Calculated properties

With r2SCAN+U, we obtain for Tl3Mo4O12 in R-3 a shear modulus of 9 GPa and a Young's modulus of 22 GPa.

With DFT (LDA), we obtain for Ti3Sc2Si4 in Pnma a shear modulus of 90 GPa and a Young's modulus of 221 GPa.

Calculations on Ni12Ti3Sb in Im-3m with DFT (r2SCAN) yield a shear modulus of 96 GPa and a Young's modulus of 250 GPa.

Calculations on Zr2Sc2CsN5 in P2_1/m with DFT (r2SCAN) yield a shear modulus of 41 GPa and a Young's modulus of 97 GPa.

With DFT (r2SCAN), we obtain for Ba8LaZn3Ta6O27 in P-31m a shear modulus of 70 GPa and a Young's modulus of 184 GPa.

Calculations on TaLi3O4 in I-43m with DFT (r2SCAN) yield a shear modulus of 68 GPa and a Young's modulus of 169 GPa.

Calculations on AlMgGd3Si3O10N2 in I4_1/a with DFT (r2SCAN) yield a shear modulus of 103 GPa and a Young's modulus of 257 GPa.

Calculations on Ca3Al2Hf2SiO12 in I4122 with DFT (r2SCAN) yield a shear modulus of 80 GPa and a Young's modulus of 202 GPa.